First-principles data

Calculations on LuCu$_{2}$O$_{4}$ (I4$_{1}$/a) with DFT-r2SCAN yield an ω$_{max}$ of 665 cm^-1, a centroid of the phonon DOS of 349 cm^-1, a T$_{D}$ derived from the average phonon frequency of 670 K, a largest phonon band gap of 0 cm^-1, a ZPE of 65.0 meV per atom and a constant-volume specific heat (Cv, 298 K) of 0.368 kJ/(kg K). Calculations on CaCuO2 (P4/mmm) with DFT-r2SCAN (remark: may be too low, without LO-TO splitting) yield an ω$_{max}$ of 631 cm^-1. With DFT-r2SCAN, we obtain for KNa$_{2}$P$_{3}$O$_{9}$ (P$\bar{1}$) an ω$_{max}$ of 1355 cm^-1, a highest longitudinal-optic mode frequency at the Brillouin zone centre of 1351 cm^-1, a centroid of the phonon DOS of 467 cm^-1, a T$_{D}$ derived from the average phonon frequency of 895 K, a largest phonon band gap of 115 cm^-1 and a ZPE of 86.8 meV per atom. Calculations on K$_{4}$BeP$_{2}$ (R$\bar{3}$m) with r²SCAN+rVV10 yield an ω$_{max}$ of 900 cm^-1, a highest longitudinal-optic mode frequency at the Brillouin zone centre of 900 cm^-1, a centroid of the phonon DOS of 182 cm^-1, a T$_{D}$ derived from the average phonon frequency of 350 K, a largest phonon band gap of 487 cm^-1 and a ZPE of 33.9 meV per atom. With DFT-r2SCAN, we obtain for MnCo4Al5 (P4/mmm) an ω$_{max}$ of 415 cm^-1, a centroid of the phonon DOS of 274 cm^-1, a T$_{D}$ derived from the average phonon frequency of 526 K, a largest phonon band gap of 28 cm^-1, a ZPE of 51.0 meV per atom and a constant-volume specific heat (Cv, 298 K) of 0.503 kJ/(kg K). Calculations on BaNdGaO$_{4}$ (P2$_{1}$2$_{1}$2$_{1}$) with DFT-r2SCAN yield an ω$_{max}$ of 709 cm^-1, a highest longitudinal-optic mode frequency at the Brillouin zone centre of 709 cm^-1, a centroid of the phonon DOS of 289 cm^-1, a T$_{D}$ derived from the average phonon frequency of 555 K, a largest phonon band gap of 75 cm^-1 and a ZPE of 53.8 meV per atom. Calculations on Sr2Ag(PO4)2 (C2/m) with DFT-r2SCAN yield an ω$_{max}$ of 1147 cm^-1, a highest longitudinal-optic mode frequency at the Brillouin zone centre of 1130 cm^-1, a centroid of the phonon DOS of 427 cm^-1, a T$_{D}$ derived from the average phonon frequency of 818 K, a largest phonon band gap of 291 cm^-1 and a ZPE of 79.3 meV per atom. Calculations on La2NTeF (I-4m2) with DFT-r2SCAN yield an ω$_{max}$ of 525 cm^-1, a highest longitudinal-optic mode frequency at the Brillouin zone centre of 524 cm^-1, a centroid of the phonon DOS of 205 cm^-1, a T$_{D}$ derived from the average phonon frequency of 394 K, a largest phonon band gap of 65 cm^-1 and a ZPE of 38.2 meV per atom. Calculations on AlPS4 (P222) with r²SCAN+rVV10 yield an ω$_{max}$ of 604 cm^-1 and a highest longitudinal-optic mode frequency at the Brillouin zone centre of 604 cm^-1. With DFT-r2SCAN, we obtain for wurtzite-stannite CCdTS an ω$_{max}$ of 359 cm^-1, a highest longitudinal-optic mode frequency at the Brillouin zone centre of 359 cm^-1, a centroid of the phonon DOS of 186 cm^-1, a T$_{D}$ derived from the average phonon frequency of 356 K, a largest phonon band gap of 79 cm^-1 and a ZPE of 34.5 meV per atom. With r²SCAN+U+rVV10, we obtain for CdI2-type cobalt dioxide an ω$_{max}$ of 722 cm^-1, a highest longitudinal-optic mode frequency at the Brillouin zone centre of 722 cm^-1, a centroid of the phonon DOS of 456 cm^-1, a T$_{D}$ derived from the average phonon frequency of 874 K, a largest phonon band gap of 0 cm^-1 and a ZPE of 84.8 meV per atom. With DFT-r2SCAN, we obtain for YZn5 (P6/mmm) an ω$_{max}$ of 270 cm^-1, a centroid of the phonon DOS of 141 cm^-1, a T$_{D}$ derived from the average phonon frequency of 270 K, a largest phonon band gap of 0 cm^-1, a ZPE of 26.1 meV per atom and a constant-volume specific heat (Cv, 298 K) of 0.345 kJ/(kg K). With DFT-r2SCAN, we obtain for Ca$_{2}$InRhO$_{6}$ (P2$_{1}$/c) (remark: may be too low, without LO-TO splitting) an ω$_{max}$ of 700 cm^-1. Calculations on TlAgUSe$_{3}$ (Cmcm) with r²SCAN+rVV10 yield an ω$_{max}$ of 195 cm^-1. Calculations on YZr$_{2}$F$_{11}$ (Ibam) with DFT-r2SCAN yield an ω$_{max}$ of 668 cm^-1, a highest longitudinal-optic mode frequency at the Brillouin zone centre of 664 cm^-1, a centroid of the phonon DOS of 280 cm^-1, a T$_{D}$ derived from the average phonon frequency of 538 K, a largest phonon band gap of 52 cm^-1 and a ZPE of 52.2 meV per atom. With DFT-r2SCAN, we obtain for ZrO$_{2}$ (zirconium dioxide) (Pnma) an ω$_{max}$ of 721 cm^-1, a highest longitudinal-optic mode frequency at the Brillouin zone centre of 721 cm^-1, a centroid of the phonon DOS of 383 cm^-1, a T$_{D}$ derived from the average phonon frequency of 734 K, a largest phonon band gap of 26 cm^-1 and a ZPE of 71.2 meV per atom. In experiments on ZrO2 (fluorite, Fm-3m), the zone-centre LO phonon is 680 cm⁻¹. Calculations on Zn$_{3}$CoO$_{4}$ (Pmn2$_{1}$) with r²SCAN+U yield an ω$_{max}$ of 569 cm^-1, a highest longitudinal-optic mode frequency at the Brillouin zone centre of 553 cm^-1, a centroid of the phonon DOS of 319 cm^-1, a T$_{D}$ derived from the average phonon frequency of 611 K, a largest phonon band gap of 114 cm^-1 and a ZPE of 59.3 meV per atom. Calculations on BaCuP (P-6m2) with DFT-r2SCAN (remark: may be too low, without LO-TO splitting) yield an ω$_{max}$ of 287 cm^-1. Calculations on InAlS$_{2}$ (C2/m) with r²SCAN+rVV10 yield an ω$_{max}$ of 510 cm^-1, a centroid of the phonon DOS of 213 cm^-1, a T$_{D}$ derived from the average phonon frequency of 408 K, a largest phonon band gap of 19 cm^-1, a ZPE of 39.6 meV per atom and a constant-volume specific heat (Cv, 298 K) of 0.430 kJ/(kg K). With DFT-r2SCAN, we obtain for Rb$_{2}$IrF$_{6}$ (P$\bar{3}$m1) an ω$_{max}$ of 600 cm^-1, a centroid of the phonon DOS of 224 cm^-1, a T$_{D}$ derived from the average phonon frequency of 429 K, a largest phonon band gap of 100 cm^-1, a ZPE of 41.6 meV per atom and a constant-volume specific heat (Cv, 298 K) of 0.413 kJ/(kg K). Calculations on AgMnSnSe$_{4}$ (Imma) with DFT-r2SCAN yield an ω$_{max}$ of 233 cm^-1, a centroid of the phonon DOS of 130 cm^-1, a T$_{D}$ derived from the average phonon frequency of 250 K, a largest phonon band gap of 0 cm^-1, a ZPE of 24.2 meV per atom and a constant-volume specific heat (Cv, 298 K) of 0.281 kJ/(kg K). With DFT-r2SCAN, we obtain for Li$_{3}$AuS$_{2}$ (Ibam) an ω$_{max}$ of 442 cm^-1, a highest longitudinal-optic mode frequency at the Brillouin zone centre of 428 cm^-1, a centroid of the phonon DOS of 237 cm^-1, a T$_{D}$ derived from the average phonon frequency of 455 K, a largest phonon band gap of 15 cm^-1 and a ZPE of 44.1 meV per atom. With r²SCAN+U, we obtain for Co$_{2}$GeO$_{4}$ (cobalt orthogermanate) (R$\bar{3}$m) an ω$_{max}$ of 764 cm^-1, a centroid of the phonon DOS of 368 cm^-1, a T$_{D}$ derived from the average phonon frequency of 707 K, a largest phonon band gap of 137 cm^-1, a ZPE of 68.5 meV per atom and a constant-volume specific heat (Cv, 298 K) of 0.520 kJ/(kg K). Calculations on PdSbSe (P213) with DFT-r2SCAN yield an ω$_{max}$ of 194 cm^-1, a centroid of the phonon DOS of 135 cm^-1, a T$_{D}$ derived from the average phonon frequency of 259 K, a largest phonon band gap of 0 cm^-1, a ZPE of 25.1 meV per atom and a constant-volume specific heat (Cv, 298 K) of 0.234 kJ/(kg K). Calculations on orthoferrite TbFeO$_{3}$ with r²SCAN+U yield an ω$_{max}$ of 655 cm^-1, a centroid of the phonon DOS of 328 cm^-1, a T$_{D}$ derived from the average phonon frequency of 630 K, a largest phonon band gap of 39 cm^-1, a ZPE of 61.1 meV per atom and a constant-volume specific heat (Cv, 298 K) of 0.377 kJ/(kg K). Calculations on Ag$_{2}$NiGeS$_{4}$ (P1) with DFT-r2SCAN yield an ω$_{max}$ of 388 cm^-1, a highest longitudinal-optic mode frequency at the Brillouin zone centre of 388 cm^-1, a centroid of the phonon DOS of 191 cm^-1, a T$_{D}$ derived from the average phonon frequency of 367 K, a largest phonon band gap of 23 cm^-1 and a ZPE of 35.5 meV per atom. Calculations on elpasolite K$_{2}$NaCuF$_{6}$ with DFT-r2SCAN yield an ω$_{max}$ of 556 cm^-1, a highest longitudinal-optic mode frequency at the Brillouin zone centre of 553 cm^-1, a centroid of the phonon DOS of 236 cm^-1, a T$_{D}$ derived from the average phonon frequency of 453 K, a largest phonon band gap of 96 cm^-1 and a ZPE of 43.9 meV per atom. With DFT-r2SCAN, we obtain for rock-salt tin(II) sulfide (Fm$\bar{3}$m) (remark: may be too low, without LO-TO splitting) an ω$_{max}$ of 243 cm^-1. Calculations on K$_{2}$AuSb (Cmcm) with r²SCAN+rVV10 yield an ω$_{max}$ of 191 cm^-1, a highest longitudinal-optic mode frequency at the Brillouin zone centre of 191 cm^-1, a centroid of the phonon DOS of 93 cm^-1, a T$_{D}$ derived from the average phonon frequency of 178 K, a largest phonon band gap of 0 cm^-1 and a ZPE of 17.2 meV per atom. With r²SCAN+rVV10, we obtain for Li(NH$_{3}$)I (Cmc2$_{1}$) an ω$_{max}$ of 3530 cm^-1, a highest longitudinal-optic mode frequency at the Brillouin zone centre of 3530 cm^-1, a centroid of the phonon DOS of 973 cm^-1, a T$_{D}$ derived from the average phonon frequency of 1867 K, a largest phonon band gap of 1740 cm^-1 and a ZPE of 181.0 meV per atom. With DFT-r2SCAN, we obtain for Ba2EuTaO6 (R-3, No. 148) an ω$_{max}$ of 794 cm^-1, a centroid of the phonon DOS of 265 cm^-1, a T$_{D}$ derived from the average phonon frequency of 508 K, a largest phonon band gap of 109 cm^-1, a ZPE of 49.2 meV per atom and a constant-volume specific heat (Cv, 298 K) of 0.300 kJ/(kg K). With r²SCAN+rVV10, we obtain for Cs$_{2}$Ag$_{2}$ThSe$_{4}$ (C2/m) an ω$_{max}$ of 196 cm^-1, a highest longitudinal-optic mode frequency at the Brillouin zone centre of 196 cm^-1, a centroid of the phonon DOS of 99 cm^-1, a T$_{D}$ derived from the average phonon frequency of 191 K, a largest phonon band gap of 21 cm^-1 and a ZPE of 18.5 meV per atom.